Crystal	System	Theory	Average tantalum–phenolic O bond length [Å]	Average Ta=O bond length [Å]	d_avg(Ta–OH) [Å]	Number of solute–outer water hydrogen bonds with the solute as donor	Number of solute–outer water hydrogen bonds with the solute as acceptor
[TaO(C₆H₄O₂)(OH)₃]2- in aqueous media	octahedral, singlet, ligand bound by 2 phenolic O; ligand, in any protonation state: catecholate	B3LYP-D4/C-PCM with 12 explicit outer waters	2.155	1.808	2.023	3	10